[r2SCAN with a full core hole] amorphous InGaZnO4, O atom (of a hydroxyl; neighbours Ga at 1.89 Å (which has 4 O), Zn at 2.03 Å (4 O); H at 0.984 Å; 0.98 Å from the defect) at interstitial H (charge +1; as a hydroxyl; nearest metals Ga at 2.3 Å, Ga at 2.4 Å, Zn at 2.6 Å, Zn at 2.6 Å and Ga at 2.9 Å) (remark: such values missed their lab check; a learned potential made the glass): oxygen K-edge absorption threshold shift ΔE relative to the same atom in the absence of the defect = 1.52 eV, O K-edge XANES centroid shift (same atom, with defect minus without) = 0.68 eV